Computed values

At the r2SCAN+rVV10 level, the reaction ZnBr* + F* → Zn vacancy + ZnFBr(g) at a top Zn atom (originally bonded to 4 F and 1 O) on fluorinated (10-10)-oriented wurtzite ZnO, fluorine areal density 11.9×10¹⁴ cm⁻² (1.34 nm² slab cell) (remark: not checked against measurements; the surface is metastable, as it has a lower form) shows a desorption energy of the etching product of 2.69 eV.
At the ωB97M-V//r2SCAN+rVV10 level, the reaction Ni(CH3COO)* + Cl* → Ni vacancy + NiCl(CH3COO)(g) at a top Ni atom (originally bonded to 5 Cl) on NiCl2(10-14) (1.44 nm² slab cell) (remark: not checked against measurements) shows a desorption energy of the etching product of 3.35 eV.